Calculated properties

* In8AsPSb6 [Imm2, #44]: r2SCAN formation energy referenced to the Amm2 phases of In4AsSb3 and In4PSb3 0.173 meV/atom